Q: What does r2SCAN on HSE06 geometries give for a V_N-V_Ga pair in wurtzite GaN (charge -1, spin 1/2, about C1 symmetry, nucleus: N with 4 Ga at 1.95 to 1.96 Å, 2.98 Å from the atom with the most spin)?
A: The ¹⁴N nuclear quadrupole coupling constant is -0.09 MHz and the Voronoi spin population of the atom is 0.039 electrons.

Task: estimate the r2SCAN+rVV10 result for perovskite-type CdTiO3 (stress-free, space group Pna21) (remark: not checked against measurements).
Answer: average distance from Cd to its bonded neighbors 2.372 angstrom, shortest nearest-neighbour bond length at Cd sites 2.242 angstrom, Cd-site ECoN 6.6, maximum displacement of cadmium atoms from their ideal sites 0.23 angstrom, average distance from Ti to its bonded neighbors 1.957 angstrom and shortest nearest-neighbour bond length at Ti sites 1.898 angstrom

Task: estimate the HSE06 hybrid DFT result for the point defect Sn_Ge in cristobalite-like GeSe2 (I-42d).
Answer: d_min(Sn–Se), q = 0 2.53 angstrom, magnitude of the Sn displacement from its lattice site for defect charge 0 0.01 angstrom, d_min(Sn–Se), q = -2 2.69 angstrom and magnitude of the Sn displacement from its lattice site for defect charge -2 0.56 angstrom

Task: estimate the binary-encounter-Bethe (BEB) theory on Hartree-Fock orbitals with an ωB97M-V threshold result for gaseous MoF2Cl2 (name: dichlorodifluoromolybdenum) (remark: not checked against measurements; Hartree-Fock's electronic state may differ from DFT's).
Answer: k_iz (Maxwellian, T_e = 2 eV) 1.8e-16 m³/s, k_iz (Maxwellian, T_e = 3 eV) 1.6e-15 m³/s, k_iz (Maxwellian, T_e = 5 eV) 1.1e-14 m³/s and k_iz (Maxwellian, T_e = 10 eV) 6.7e-14 m³/s

Task: estimate the LDA on PBEsol geometries result for randomly distributed Si_Ta substitutional defects in tetragonal Ta2Si (I4/mcm) (9% of Ta sites, equivalent to 6.2 per 100 total lattice sites).
Answer: N(E_F) 0.56 states/(eV atom)

Task: estimate the transition-state theory on r2SCAN+rVV10 result for the reaction O-[C3H9Si]* + Ru(EtCp)2 → O-Ru(EtCp)* + [C3H9Si]EtCp (Ru(EtCp)2 = bis(ethylcyclopentadienyl)ruthenium) at a full inhibitor layer of (dimethylamino)trimethylsilane (bound by SiMe3(NMe2) + H* → SiC3H9* + C2H7N; 3.9 per nm²) on a-Ta2O5 (4.7 OH/nm²) (1.27 nm² surface unit cell, gas-phase pressure of 10 Pa) (remark: not checked against measurements; crowded by its periodic images; from a constrained structure, not a true saddle; one patch of a glass that a learned potential made; the slab has a lower form; with estimated vibrations).
Answer: Arrhenius E_a of the reaction from the adsorbed state at 250 °C 6.46 eV, log10(A / s⁻¹) for the reaction from the adsorbed state at 250 °C 12.0 and log10 of the first-order rate constant for reaction of the adsorbed species, in s⁻¹, at 250 °C -50.2

Task: estimate the DD-PBE0 result for nitrogen incorporated in place of oxygen in a low-density amorphous InGaZnO4 network (mass density 4.75 g/cm³) (mean of the values at the individual sites) (remark: a learned potential made the glass; not checked against measurements, and a related check on crystals missed).
Answer: reaction energy for filling the oxygen vacancy with ½N2 (charge state 0 → -1, Fermi level at the CBM, negative if favorable) -0.21 eV

Q: What does binary-encounter-Bethe (BEB) theory on Hartree-Fock orbitals with an ωB97M-V threshold give for gaseous Hdmap (name: 1-dimethylamino-2-propanol) (remark: not checked against measurements)?
A: The total electron impact ionisation cross-section at 70 eV is 16.6 Å², the total electron impact ionisation cross-section at 100 eV is 16.5 Å², the total electron impact ionisation cross-section at 200 eV is 13.4 Å², the total electron impact ionisation cross-section at 500 eV is 7.97 Å² and the total electron impact ionisation cross-section at 1000 eV is 4.86 Å².

Q: What does r2SCAN-D4//ωB97X-D3(BJ) give for the gas-phase EI fragmentation As(CF3)2 + e⁻ → [As(CF3)]⁺ (rearrangement ion) + CF3 + 2e⁻ (remark: not checked against measurements)?
A: The reaction threshold energy from thermochemistry at 0 K is 10.88 eV.

Task: estimate the harmonic transition-state theory on RPBE//rev-vdW-DF2 result for the reaction SiClN(CH3)2* → N(CH3)2* + SiCl* on Si/Ti-terminated C54-TiSi2(131) (axes a < b < c) (remark: only an estimate, as no saddle converged; a reactant or product has no intact minimum).
Answer: log10 k_b (s⁻¹ per site, unit coverages) at 300 °C 8.3

Q: What does PBE0-D3(BJ) give for the gas-phase reaction Bi(OMe)3 + H2O → Bi(OH)(OMe)2 + MeOH (remark: not checked against measurements)?
A: The reaction enthalpy at 298 K is 2.3 kJ mol⁻¹ and the ΔS_rxn at 298 K and 1 bar is 33 J/(mol K).

Q: What does RPBE//rev-vdW-DF2 give for the reaction Rh(acac)(CO)2* + O* → Rh(CO)2* + CH3C(O)2CHC(CH3)O* on Rh(111) (acac: acetylacetonate) (remark: the saddle is only one stage's, and another may be higher; DFT didn't follow the whole path)?
A: The reaction barrier referenced to the separately adsorbed reactants is 1.61 eV.

Q: What does binary-encounter-Bethe (BEB) theory on Hartree-Fock orbitals with an ωB97M-V threshold give for gaseous PH2(tBu) (name: (tert-butyl)phosphine) (remark: not checked against measurements)?
A: The k_iz (Maxwellian, T_e = 2 eV) is 3.7e-16 m³/s, the k_iz (Maxwellian, T_e = 3 eV) is 2.9e-15 m³/s, the k_iz (Maxwellian, T_e = 5 eV) is 1.9e-14 m³/s and the k_iz (Maxwellian, T_e = 10 eV) is 1e-13 m³/s.

Task: estimate the HSE06 hybrid DFT result for the P21/c monoclinic phase of HfO2 with Al dopants on 6.25% of cation sites and V co-dopants on 6.25% (zero stress, one Hf28Al2V2O64 special quasirandom structure (SQS)) (remark: not checked against measurements).
Answer: short lattice constant of the pseudocubic cell 5.093 angstrom, intermediate pseudo-cubic cell parameter 5.103 angstrom and longest edge of the pseudocubic cell 5.326 angstrom

Q: What does ωB97M-V//ωB97X-D3(BJ) give for the gas-phase dissociative ionization e⁻ + InMe2(dmp) → InMe(dmp)⁺ + CH3 + 2 e⁻ (dmp: 3-dimethylaminopropyl) (remark: not checked against measurements)?
A: The reaction threshold energy from thermochemistry at 0 K is 7.75 eV.

Q: What does transition-state theory on r2SCAN+rVV10 give for the etch step (*Ge)3GeBr + HBr(g) → (*Ge)2GeBr2 + *GeH (HBr breaking the Ge-Ge back bond) on Ge(111) with a monolayer of Br (one on each outermost Ge atom) (supercell cross-section 1.25 nm²) (remark: this method missed its lab check on barriers)?
A: The log₁₀ of the barrier-crossing rate (s⁻¹ per free site) from the gas phase at 25 °C and 1 Torr is -51.0, the log₁₀ of the barrier-crossing rate (s⁻¹ per free site) from the gas phase at 250 °C and 1 Torr is -28.1, the log₁₀ of the barrier-crossing rate (s⁻¹ per free site) from the gas phase at 600 °C and 1 Torr is -15.7, the log₁₀[k(25 °C)/s⁻¹] for reaction from the adsorbed complex is -45.1 and the log₁₀[k(250 °C)/s⁻¹] for reaction from the adsorbed complex is -21.0.

Q: What does DD-PBE0 on HSE06 geometries give for a V_O-Zr_Si pair in quartz (SiO2) (P3221) (charge +1, spin 1/2, about C1 symmetry, nucleus: O with 2 Si at 1.59 to 1.64 Å, 1.59 Å from the atom with the most spin) (remark: this charge is never the stable one)?
A: The Fermi contact hyperfine coupling a_iso of ¹⁷O is -54.3 MHz, the ¹⁷O axial hyperfine parameter b with A∥ = a + 2b is -9.37 MHz, the electric quadrupole interaction constant eQV_zz/h of O-17 is -5.23 MHz and the Voronoi spin population of the atom is 0.061 electrons.

Q: What does rev-vdW-DF2 give for Ta(NH2)(HI) adsorbed on N-terminated ε-TaN(10-11)?
A: The r(Ta–N) within the adsorbate is 2.10 angstrom and the r(N–H) within the adsorbate is 1.02 angstrom.

Task: estimate the optB88-vdW//rev-vdW-DF2 result for surface-bound SiH3 on the mixed Co/Si-terminated (110) plane of CoSi2 (cell cross-section 1.21 nm^2) (remark: not checked against measurements).
Answer: mean energy of formation per adsorbate from SiH4(g) and H2(g) at 6.6 per nm² -0.66 eV, mean energy of formation per adsorbate from SiH4(g) and H2(g) at 7.4 per nm² -0.49 eV, mean energy of formation per adsorbate from SiH4(g) and H2(g) at 8.2 per nm² -0.31 eV and mean energy of formation per adsorbate from SiH4(g) and H2(g) at 9.9 per nm² 0.05 eV

Q: What does DD-r2SCAN give for a V_N-Mg_Si pair in beta-Si3N4 (most stable geometry for each charge state) (remark: the supercell may bias an open shell's anisotropy; not checked against measurements)?
A: The gradient of formation energy against tensile biaxial strain, (001) plane, charge -2, p-type limit (E_F at VBM) is -169 meV/%, the dE_f/dε for uniaxial stress ∥ [100] (ε > 0 in tension, q = -2, E_F = E_VBM, min. over orientations) is -134 meV/% and the max. dE_f/dε over orientations (uniaxial stress ∥ [100], tensile ε > 0, q = -2, E_F = E_VBM) is 12 meV/%.

Task: estimate the transition-state theory on r2SCAN+rVV10 result for the reaction H(g) + F* → HF(g) (abstraction by a radical) at a surface C atom on H-terminated 4H-SiC(000-1) (except at the reaction site) (with H bonded to a neighboring C, cell area 0.98 nm²) (remark: this method missed its lab check on barriers).
Answer: log10 of the barrier-crossing rate in s⁻¹ per vacant site from the gas phase at 1100 °C and 1 Torr 4.7, log10 of the barrier-crossing rate in s⁻¹ per vacant site from the gas phase at 1350 °C and 1 Torr 5.0 and log10 of the barrier-crossing rate in s⁻¹ per vacant site from the gas phase at 1600 °C and 1 Torr 5.2

Q: What does B3LYP-D4/C-PCM with no outer waters give for [Cu(C2H3N3)(H2O)5]²⁺ dissolved in water (octahedral, doublet, ligand bound by 1 ring N, protonated at ring N; ligand, in any protonation state: 1,2,3-triazole)?
A: The maximum harmonic vibrational wavenumber is 3839 cm-1.

Task: estimate the PBEsol ΔSCF on r2SCAN+rVV10 geometries result for an O atom (bonded to H and C, and to Si of the surface) of intact adsorbed EtOH on bare NiSi(010), in the setting Pnma, whose b is the shortest axis (coverage 0.89 per nm²) (remark: not checked against measurements; the thin slab distorts; the surface is metastable, as it has a lower form).
Answer: core-level O 1s binding-energy shift (relative to O bonded to H and C in gaseous EtOH, after adding the adsorbate-free surface's work function) -0.21 eV

Task: estimate the optB88-vdW//rev-vdW-DF2 result for the reaction Mo(HN(CH3)2)(N(CH3)2)2(NH)* → Mo(N(CH3)2)2(NH)* + HN(CH3)2* on Mo/N-terminated β-Mo2N(001) (remark: the same calculation in rev-vdW-DF2 missed its lab check; the barrier may be too low, as DFT didn't follow the whole path).
Answer: activation energy (E_a) relative to the adsorbed reactant state 0.84 eV

Q: What does DFT (PBEsol) give for the coincidence interface of Ru(0001) with O-terminated α-quartz SiO2(0001) (periodic interface cell with 13:4 surface cells, 13.9° between the lattices, SiO2 strain -0.9% × -0.9%) (remark: not checked against measurements; an idealized interface; the bare oxygen-rich face may have a lower form; its electronic or magnetic state is unsure)?
A: The work of cleavage in Ru, interfacial layer retained at the interface is 6.12 J m-2.

Q: What does r2SCAN-D4/SMD//B3LYP-D4 with 12 explicit outer waters give for the reaction [Mg(H2O)6]²⁺ + NO3⁻ ⇌ [Mg(NO3)(H2O)5]⁺ + H2O in aqueous solution (ligand, in any protonation state: nitrate) (remark: the same calculation in ωB97M-V/SMD missed its lab check; the method's mean absolute error on like measurements is 1.9 log units)?
A: The log10 of the association constant at 25 °C is -0.1.

Task: estimate the PBEsol on r2SCAN+rVV10 geometries result for a free-standing (100) film of 6 cation layers cut from monoclinic (P21/c) HfO2 (with 4 H2O taken up on each face per 27 Å² cell) (remark: not checked against measurements).
Answer: E_form from bulk monoclinic P21/c and free molecular H2O at 0 K -286.6 meV per cation

Task: estimate the ωB97M-V/SMD//B3LYP-D4 result for the aqueous cleavage of the Si-H bond of Si(OSiH3)(SiH3)(OH)-H (a cluster model of silicon with oxygen) by OH⁻ (3 additional explicit water molecules, 1 M etchant, associative mechanism) (remark: this method missed its lab check; the change with temperature is unreliable).
Answer: effective activation Gibbs energy at 80 °C (maximum rise above the lowest preceding minimum, reactants included) 45.2 kJ mol⁻¹ and base-10 logarithm of the per-bond Eyring rate in s⁻¹ at 80 °C and an etchant concentration of 1 mol L⁻¹ 6.2

Q: What does RPBE on r2SCAN+rVV10 geometries give for one Zn atom on free-standing single-layer h-BN with a tetravacancy (one N and its three neighbours) having 6 H-terminated rim atoms, one H each (remark: the same calculation in r2SCAN+rVV10 missed its lab check)?
A: The E_b at the lowest-energy site, relative to the free atom (positive = bound) is -0.10 eV, the E_TS − E_free atom for penetration through the sheet is 1.98 eV, the relative energy of the deepest site (zero: adatom on pristine sheet) is 0.00 eV and the energy difference between the penetration transition state and an adatom on the pristine sheet, positive if the transition state is higher is 1.88 eV.

Q: What does PBEsol + Boltzmann transport with a constant relaxation time give for orthorhombic YPd (Cmcm) (r2SCAN-relaxed structure, a < c < b) (remark: the same calculation in r2SCAN missed its lab check on Hall coefficients for a constant mean free path; the mean Hall coefficient's sign depends on the scattering that is assumed; so anisotropic that a polycrystal's value can lie far from the mean)?
A: The low-field ordinary Hall constant at 295 K for a field applied along the a direction (positive if hole-like) is -0.344 ×10⁻¹⁰ m³/C, the normal Hall coefficient at 295 K (low field along b, negative for n-type conduction) is 0.467 ×10⁻¹⁰ m³/C, the ordinary weak-field Hall coefficient at 295 K with the field along the c axis (negative for electron-like carriers) is -0.477 ×10⁻¹⁰ m³/C and the ordinary ⟨R_H⟩ (295 K, B → 0, orientation average) is -0.118 ×10⁻¹⁰ m³/C.

Task: estimate the r2SCAN + T-matrix and Boltzmann transport result for the point defect Mn_Al in wurtzite AlN (neutral defect with 4 unpaired electrons, concentration 1 × 10²⁰ cm⁻³) (remark: this method missed its lab check; leaves out scattering by the defect's spin or reorientation).
Answer: mean rate of pure mass-difference scattering of phonons by defects at 2 THz 0.13 ns⁻¹, mean rate of pure mass-difference scattering of phonons by defects at 3 THz 0.81 ns⁻¹, mean rate of pure mass-difference scattering of phonons by defects at 4 THz 3.4 ns⁻¹, mean rate of pure mass-difference scattering of phonons by defects at 6 THz 49 ns⁻¹, mean rate of pure mass-difference scattering of phonons by defects at 8 THz 52 ns⁻¹ and mean rate of pure mass-difference scattering of phonons by defects at 12 THz 40 ns⁻¹

Task: estimate the PBEsol on rescaled r2SCAN geometries (VASP) result for arsenic replacing aluminum at the intrinsic stacking fault on the (111) plane in cubic AlSb (F-43m) (charge state 0) (remark: not checked against measurements).
Answer: ΔE_seg (site adjacent to the fault plane, nearest position, negative = segregation favored) -0.129 eV